The neutral F interstitial (F_i) in Si4C3Ge [P-4m2] (vs. pure elements, 32 atoms/cell) was studied in r²SCAN+SOC (remark: doubtful: it includes the strain energy of another functional's geometry), where its formation energy E_f equals -1.8 eV.
Within PBE+D3(BJ), a neutral S-on-Se antisite (SSe) in Ga4TeSeS2 [R3m] (vs. pure elements, 32 atoms/cell) is found to have a formation energy E_f of -0.3 eV.
A neutral Ag-on-Li antisite (AgLi) in NaLiAg2Cl4 [Pmm2] (vs. pure elements, 32 atoms/cell) was studied in r2SCAN meta-GGA, where its formation energy E_f equals 2.7 eV.
A neutral Ti-on-Nb antisite (TiNb) in TiNb2Al9 [C2/m] (vs. pure elements, 24 atoms/cell) was studied in DFT-LDA, where its formation energy E_f equals 0.0 eV.
A neutral S-on-Hf antisite (SHf) in HfSnS4 [P-3m1] (vs. pure elements, 24 atoms/cell) was studied in PET-OMat-S (machine-learned potential) (remark: doubtful: it includes the strain energy of another functional's geometry), where its formation energy E_f equals 6.4 eV.
A neutral Zr vacancy (VZr) in a sheet of YZrCl2 (vs. pure elements, 36 atoms/cell) was studied in PET-OMAD-S (machine-learned potential), where its formation energy E_f equals 2.7 eV.
Within DFT (PBE), the neutral F interstitial (F_i) in c-elemental silicon (vs. pure elements, 32 atoms/cell) is found to have a formation energy E_f of -1.4 eV.
A neutral O vacancy (VO) (site 2 of 2) in yttrium indate (YInO3) [R32] (vs. pure elements, 30 atoms/cell) was studied in DFT (PBEsol), where its formation energy E_f equals 4.3 eV.
Within r²SCAN+D3(BJ), a neutral Se-on-S antisite (SeS) (site 2 of 2) in Li2In2SeS3 [C2] (vs. pure elements, 48 atoms/cell) is found to have a formation energy E_f of 0.3 eV.
The neutral H interstitial (H_i) in TiSn3O8 [Cmmm] (vs. pure elements, 24 atoms/cell) was studied in DFT-LDA (remark: doubtful: it includes the strain energy of another functional's geometry), where its formation energy E_f equals 0.1 eV.
A neutral O vacancy (site 2 of 5) in MgZn4O5 [R3m] (30-atom cell, from the pure elements) was studied in DFT (PBE), where its formation energy E_f equals 4.2 eV.
Within SCAN, a neutral W vacancy (VW) in WMoSeTe3 [P3m1] (vs. pure elements, 24 atoms/cell) (remark: doubtful: it includes the strain energy of another functional's geometry) is found to have a formation energy E_f of 2.9 eV.
Within AM05, a neutral Sn vacancy (VSn) (next to 3 Si and 1 Sn) in SiSn [R-3m] (32-atom supercell, Si-rich conditions) (remark: doubtful: it includes the strain energy of another functional's geometry) is found to have a formation energy E_f of 3.2 eV.
A neutral Al vacancy (VAl) in Sc3AlN4 [R-3m] (vs. pure elements, 32 atoms/cell) was studied in PET-OMat-S (machine-learned potential), where its formation energy E_f equals 7.7 eV.
Within DFT (PBEsol), a neutral O vacancy (next to 2 Cr and 1 Ta) in CrTaO4 [Cmmm] (24-atom cell, from the pure elements) is found to have a formation energy E_f of 5.1 eV.
Within r2SCAN meta-GGA, a neutral Ti-on-Hf antisite (TiHf) in HfTiN [Cmmm] (vs. pure elements, 24 atoms/cell) is found to have a formation energy E_f of 0.1 eV.
The neutral Mg self-interstitial (Mg_i) in Mg3AsSb [Pmm2] (vs. pure elements, 30 atoms/cell) was studied in PBE+D3 (remark: doubtful: it includes the strain energy of another functional's geometry), where its formation energy E_f equals 0.6 eV.
Within r2SCAN meta-GGA, a neutral Cr-on-Nb antisite (CrNb) in C15 NbCr2 [Fd-3m] (24-atom supercell, Nb-rich conditions) is found to have a formation energy E_f of 0.8 eV.
Within MACE-MPA-0 (machine-learned potential), a neutral Ge vacancy (VGe) in Ge2N2O [Cm] (vs. pure elements, 30 atoms/cell) is found to have a formation energy E_f of 8.6 eV.
Within DFT-LDA, a neutral Hg vacancy (VHg) in Hg4TeS3 [P-43m] (vs. pure elements, 32 atoms/cell) (remark: doubtful: it includes the strain energy of another functional's geometry) is found to have a formation energy E_f of 2.0 eV.
Within LAK, a neutral Si vacancy (VSi) (site 6 of 6) in Ti7NiSi8 [Cm] (vs. pure elements, 32 atoms/cell) (remark: doubtful: it includes the strain energy of another functional's geometry) is found to have a formation energy E_f of 2.0 eV.
Within DFT (PBEsol), a neutral Ta vacancy (VTa) in TaWMo2 [Fm-3m] (vs. pure elements, 32 atoms/cell) (remark: doubtful) is found to have a formation energy E_f of 4.4 eV.
Within r2SCAN meta-GGA, a neutral Si vacancy (site 7 of 7) in Si7Ge6Sn [Cm] (42-atom cell, from the pure elements) (remark: doubtful: it includes the strain energy of another functional's geometry) is found to have a formation energy E_f of 1.2 eV.
A neutral Ti vacancy (VTi) in TiTaSi4 [Amm2] (vs. pure elements, 30 atoms/cell) was studied in DFT (PBEsol), where its formation energy E_f equals 2.0 eV.